[DFT (r2SCAN)] Pt (space group Fm-3m): critical temperature for superconductivity with Coulomb parameter μ* = 0.10 = 2.5 K, critical temperature for superconductivity with Coulomb parameter μ* = 0.16 = 1.1 K
[r2SCAN with spin–orbit coupling] Na3TlO2 (space group Pnma), holes: Seebeck coefficient at 600 K and a carrier concentration of 1e+18 cm⁻³ = 744 uV/K, Seebeck coefficient at 600 K and a carrier concentration of 1e+19 cm⁻³ = 546 uV/K, Seebeck coefficient at 600 K and a carrier concentration of 1e+20 cm⁻³ = 347 uV/K, Seebeck coefficient at 600 K and a carrier concentration of 1e+21 cm⁻³ = 149 uV/K
[r2SCAN+rVV10] InCr3VTe8 (space group R3m): V–Te nearest-neighbor distance = 2.68 angstrom, Cr–Te nearest-neighbor distance = 2.71 angstrom, In–Te nearest-neighbor distance = 2.75 angstrom
[DFT (r2SCAN)] magnesium oxide (space group P63/mmc), evaluated at temperature T = 300 K: third- to second-order force ratio F_3/F_2 in percent at classical thermal displacements = 12, four-phonon percentage of the total scattering rate of heat-carrying phonons = 11, percentage contribution of tunneling to thermal conductivity = 5